DFT results

[HSE06] tetragonal Ni2Cu (I4_1/amd), (001) face, 20.9 Å film: net spin moment = 0.6 μB per atom
[PBEsol] rhombohedral NaCrSe2 (R3m), (11-20) face, 3.7 Å film: net spin moment = 0.8 μB per atom
[vdW-DF] cubic ScIrCoIn (F-43m), (110) face, 4.4 Å film: net spin moment = 0.2 μB per atom
[HISS] monoclinic NbCrS5 (P2_1/m): net spin moment = 0.4 μB per atom
[HSE06] tetragonal CrIr2Rh (I-4m2): net spin moment = 0.7 μB per atom
[r²SCAN] TaVPt4Ni2 (C222): net spin moment = 0.1 μB per atom
[r²SCAN] tetragonal Zr5RuFe4 (P4/mmm), (101) face, 6.2 Å film: net spin moment = 0.6 μB per atom
[v2-sregTM] HfZrVTe6 (Cm): net spin moment = 0.2 μB per atom
[r²SCAN] EuRhAl4SiGe (I4/mmm): net spin moment = 0.9 μB per atom
[HSE06] orthorhombic Ca4Mg3CoS8 (Fmm2): net spin moment = 0.2 μB per atom
[LDA] rhombohedral IrCo (R-3m), (0001) face, 8.3 Å film: net spin moment = 1.0 μB per atom
[PBEsol] tetragonal YFeB (P4/nmm), (100) face, 3.5 Å film: net spin moment = 0.1 μB per atom
[TM] monoclinic CrPd2Au6 (C2/m), (001) face, 18.2 Å film (remark: not the ground state): net spin moment = 0.4 μB per atom
[HSE06] tetragonal CaMnNiP2 (I-4m2), (100) face, 7.5 Å film: net spin moment = 0.7 μB per atom
[r²SCAN] tetragonal EuC2 (I4/mmm), (100) face, 9.5 Å film: net spin moment = 2.3 μB per atom
[PBEsol] Heusler-type Mn3Si (remark: doubtful): net spin moment = 0.3 μB per atom
[PBEsol] La2Fe3 (P-3m1): net spin moment = 0.8 μB per atom
[HSE06] Ir2CoAl (P3m1), (11-20) surface, 6.8 Å film: net spin moment = 0.5 μB per atom
[PBEsol+SOC] AmOCl (P4/nmm): net spin moment = 1.9 μB per atom
[LDA] RuPdPtO6 (P312): net spin moment = 0.2 μB per atom
[r²SCAN] triclinic CuWO4 (P-1) (remark: not the ground state): net spin moment = 0.2 μB per atom
[LDA] RbKMn2Cl6 (Cmmm): net spin moment = 1.0 μB per atom
[r²SCAN+D3(BJ)] Ag2RuBr6 (R-3), sheet, 1 layer: net spin moment = 0.2 μB per atom
[v2-sregTM] tetragonal CoPt2Cu (I4/mmm), (100) face, 7.6 Å film: net spin moment = 0.6 μB per atom
[LDA] tetragonal HfVO4 (I4_1md): net spin moment = 0.2 μB per atom
[HSE06] tetragonal SrLaNiO4 (I4mm), (100) face, 7.6 Å film: net spin moment = 0.1 μB per atom
[PBEsol] rhombohedral HNiOCl (R3m), (010) face, 8.1 Å film: net spin moment = 0.5 μB per atom
[PBEsol] hexagonal VSn2 (P6_422): net spin moment = 0.1 μB per atom
[HSE06] SrAuBi2, (100) film, about 7 Å thick (on the ordered crystal's own axes), with Eu for the outermost Sr: net spin moment = 1.2 μB per atom
[r²SCAN] IrIn2BiO8 (Cmmm), (010) surface, 10.4 Å film (remark: not the ground state): net spin moment = 0.2 μB per atom
[PBEsol] Fe3Co4, film with its surfaces parallel to the (001) planes, about 10 Å thick ({100} on the underlying cubic axes), with Pd for the outermost Co: net spin moment = 1.8 μB per atom
[PBEsol] tetragonal V2CrCo (P4/mmm): net spin moment = 0.2 μB per atom